Computed values

Calculations on O_i in InN (charge state +1, 1 unpaired electron, free-carrier scattering neglected, defect concentration 1×10²⁰ cm⁻³, directionally averaged) with PBEsol (partly with r²SCAN force constants) + T-matrix and Boltzmann transport (remark: the same calculation in r2SCAN missed its lab check on dopants that give free carriers; the defect's scattering is probably a little low; leaves out scattering by the defect's spin or reorientation; from a small supercell, whose images affect the defect strongly; the host's gap nearly or wholly closes in this functional; rough, as an atom is too loosely held to be harmonic) yield a lattice thermal conductivity at 300 K (free paths limited by boundaries to 20 nm) of 9.00 W/(m K), a lattice thermal conductivity at 300 K (free paths limited by boundaries to 100 nm) of 18.5 W/(m K) and a lattice thermal conductivity at 300 K (free paths limited by boundaries to 1000 nm) of 31.9 W/(m K).
With r2SCAN, we obtain for one impact of a neutral 50 eV Ar atom on β-Si3N4(0001) with F and NH coverages of 6.0 and 6.0 nm⁻² (impinging normally, impact parameters 0.15 Å (H, 0.7 Å above the top) and 0.52 Å (N, 0.2 Å below the top), slab 0 K) (remark: not checked against measurements; one trajectory, not a mean) a lasting energy change (of the relaxed slab and whatever left it, at rest, over the untouched slab and the free projectile) of 4.95 eV.
Calculations on atomic hydrogen adsorbed on the Mo(321) surface with 2.4 preadsorbed acetylacetonate ligands per nm² (1.67 nm² cell, acac: acetylacetonate) with rev-vdW-DF2 (remark: this method missed its lab check on clean surfaces) yield a formation energy (against H2(g)) of -0.76 eV.
With PBEsol, we obtain for O diffusion along the coincidence interface of Mo(110) with TiN(001) (12:10 coincidence cell, rotation angle 26.2°, TiN strained by -1.9% and -4.1%) (remark: the same calculation in r2SCAN missed its lab check; an idealized interface; the path in the bulk is nearly flat, and its top is unsure) an activation energy in the easiest direction minus the bulk's of 1.31 eV and an activation energy in the easiest direction minus the bulk's, plus the segregation energy of -1.33 eV.